{"formula": "tetragonal lanthanum zirconium germanide LaZrGe", "sg": "P4/nmm", "case": "neutral Zr self-interstitial, 24 atoms/cell", "xc": "HSE06", "D(E) averaged from about 0.4 eV below to about 0.4 eV above EF [states/eV per atom]": 0.722}
{"formula": "rhombohedral perovskite LaCuO3", "case": "Cl on the O site, 1 out of 24", "xc": "HSE06", "remark": "doubtful: the cells may differ in a second way, such as a distortion that only some of them made, so their differences needn't come from the stated change", "D(E) averaged from about 0.4 eV below to about 0.4 eV above EF [states/eV per atom]": 0.077}
{"formula": "rhombohedral Nb2V3Fe intermetallic", "sg": "R-3m", "case": "Mn on the Fe site, 1 out of 4", "xc": "PBEsol", "D(E) averaged from about 0.4 eV below to about 0.4 eV above EF [states/eV per atom]": 0.968}
{"formula": "tetragonal lead palladium oxide Pb3PdO4", "sg": "I4/mmm", "xc": "r²SCAN", "D(E) averaged from about 0.4 eV below to about 0.4 eV above EF [states/eV per atom]": 0.041}
{"formula": "rhombohedral PdAu12In6 intermetallic", "sg": "R-3", "xc": "PBEsol", "D(E) averaged from about 0.4 eV below to about 0.4 eV above EF [states/eV per atom]": 0.287}
{"formula": "trigonal Sn7Ge4Si", "sg": "P3m1", "case": "neutral vacancy on the Ge sublattice (site 3 of 4), 36 atoms/cell", "xc": "r²SCAN", "D(E) averaged from about 0.4 eV below to about 0.4 eV above EF [states/eV per atom]": 0.220}
{"formula": "trigonal Fe3Co2Ni5 intermetallic", "sg": "P3m1", "xc": "AM05", "D(E) averaged from about 0.4 eV below to about 0.4 eV above EF [states/eV per atom]": 1.298, "spin polarization ratio near the Fermi energy [%]": -38.48, "largest local spin magnetic moment μ_spin [Bohr magnetons]": 2.350}
{"formula": "tetragonal silver zinc manganese sulfide AgZn2MnS4", "sg": "I-42m", "xc": "LDA", "D(E) averaged from about 0.4 eV below to about 0.4 eV above EF [states/eV per atom]": 0.284, "spin polarization ratio near the Fermi energy [%]": 98.36, "largest local spin magnetic moment μ_spin [Bohr magnetons]": 3.598}